crystal & case & theory & remark & stable charge with the Fermi level at the VBM of GaN [e] & stable charge with the Fermi level at the CBM of GaN [e] \\
\hline
O atom replacing the N of an N dangling bond backed by two Si, near the Si$_{3}$N$_{4}$ interface on polar GaN faces & 2.5 Å into amorphous Si$_{3}$N$_{4}$ from interface 2 (N face, (000$\bar{1}$), of GaN) & hybrid DFT (HSE06) & one site in one model; shallow levels aren't counted; its depth differs with its charge & 2 & 0.00 \\